Computed values

Calculations on orthorhombic antipolar Hf0.5Zr0.5O2 (space group No. 61, Pbca) containing titanium on 6.25% of its cation sites (lattice-matched to the polar phase's (001) plane under -1% biaxial strain, own minimum-energy orientation, cation disorder from a single Hf15Zr15Ti2O64 SQS) with r2SCAN+rVV10 yield an effective coordination number of O of 3.4 and a mean bond length of O of 2.124 Å.
With scalar-relativistic Hartree-Fock, we obtain for an isolated pair of neutral Mn and Pt atoms (lowest electronic state found, relative to the separate atoms) (remark: not checked against measurements) an interaction energy (0.3 Å apart) of 10708.0 eV, an interaction energy (0.35 Å apart) of 7107.7 eV, an interaction energy (0.4 Å apart) of 4819.7 eV, an interaction energy (0.45 Å apart) of 3376.0 eV, an interaction energy (0.5 Å apart) of 2432.9 eV and an interaction energy (0.6 Å apart) of 1325.9 eV.
Calculations on interstitial K in a-C:H (36 at.% H) (q = 0 e, averaged over the simulation cells) with HSE06 on r2SCAN geometries (remark: not checked against measurements; the glass is a bond-switching model; charge or spin leaves the guest in some cells) yield a barrier to migrate 10 Å from its lowest site of 1.49 eV.
Calculations on Pt3Al (I4/mcm, #140) (after r2SCAN structural relaxation) with DFT-r2SCAN (remark: the lattice has imaginary phonons at 295 K in one or more functionals) yield a mean Fermi velocity of 4.99 ×10⁵ m/s.